Calculated properties

## LiMgBO<sub>3</sub> [P-1, #2], in the unit cell of LiCdBO<sub>3</sub>
M06-2X results
calculated band gap: 8.56 eV

## K<sub>2</sub>LiAlH<sub>6</sub> [Fm-3m, #225], ε<sub>biax</sub> = +1.6% in the (001) plane, all other strains zero
HSE06 results
calculated band gap: 3.41 eV

## CaFe2O4-type SrSc<sub>2</sub>O<sub>4</sub>
RS-DDH results
calculated band gap: 5.85 eV

## Sr<sub>2</sub>RhGa [R3m, #160]
PBEsol+DMFT results
calculated band gap: 0.00 eV

## Sr<sub>2</sub>YS<sub>3</sub> [P-3m1, #164], in the unit cell of Ca<sub>2</sub>YS<sub>3</sub>
HSE06 results
calculated band gap: 0.00 eV

## SrEuPt<sub>2</sub>Ge<sub>6</sub> [Amm2, #38]
HSE06 results
calculated band gap: 0.00 eV

## beta-Si3N4 [P63/m], +3.38% shear strain between [0001] and [1-100]
HSE06 results
calculated band gap: 5.79 eV
lab value: unstrained Si3N4 (amorphous): band gap = 5.0 eV (approximate value)

## MgLaCu2 [Fm-3m], +3.6% biaxial strain in the (111) plane, other dimensions held
LDA results
calculated band gap: 0.00 eV

## K<sub>2</sub>TlAsCl<sub>6</sub> [R3, #146]
LDA results
calculated band gap: 1.86 eV

## L12 TiCo3 [Pm-3m], -1.5% biaxial strain in the (001) plane
LDA (VWN) results
calculated band gap: 0.00 eV

## HfPt<sub>2</sub>SSe<sub>5</sub> [P3m1, #156], in the unit cell of TiPt<sub>2</sub>SSe<sub>5</sub>
LDA results
calculated band gap: 0.00 eV

## BaSnS<sub>3</sub> [R-3c, #167]
PBEsol results
calculated band gap: 0.37 eV

## ZrTa<sub>2</sub>SiC<sub>2</sub> [P6<sub>3</sub>mc, #186], in the unit cell of ZrTa<sub>2</sub>AlC<sub>2</sub>
HISS results
calculated band gap: 0.00 eV

## Sc<sub>2</sub>ZrAlC [P4/mmm, #123]
HSE12s results
calculated band gap: 0.00 eV

## ordered BaHf<sub>0.5</sub>Ti<sub>0.5</sub>RhAs<sub>2</sub> [C222, #21], in the unit cell of Ba<sub>2</sub>HfTiRh<sub>2</sub>P<sub>4</sub>
r2SCAN results
calculated band gap: 0.00 eV

## Cu<sub>3</sub>AlGa<sub>2</sub>S<sub>6</sub> [C2/m, #12]
LDA+U results
calculated band gap: 0.78 eV

## yuanjiangite (AuSn)
r2SCAN-L results
calculated band gap: 0.00 eV
lab value: band gap = 0 eV (B8_1, a metal, no gap)

## NaLiIn2O4 [I-4]
LDA results
calculated band gap: 1.51 eV

## Au<sub>4</sub>PdIn [C2/m, #12]
r2SCAN+SOC results
calculated band gap: 0.00 eV

## LaCdSi2 [P-3m1]
HSE06 results
calculated band gap: 0.00 eV

## MgZr<sub>2</sub>Al [P4/mmm, #123]
LDA results
calculated band gap: 0.00 eV

## CaPb<sub>3</sub>Te<sub>2</sub>Br<sub>4</sub> [Pm, #6]
HSE06 results
calculated band gap: 2.69 eV

## Nb<sub>4</sub>InZnC<sub>2</sub> [P-6m2, #187]
HISS results
calculated band gap: 0.00 eV

## Na2AuPO4 [I-42m]
r2SCAN0+SOC results
calculated band gap: 2.80 eV